At the HSE06, on the structure from r2SCAN+U, of the electrons alone, at long wavelengths level, Sr7PbCu16O24 in Pmmm shows a refraction index of 2.180 and a birefringence Δn of 0.567.

According to r2SCAN, of the electrons alone, at long wavelengths, SrCdB2O5 in C2/c has a refraction index of 1.762 and a birefringence Δn of 0.039.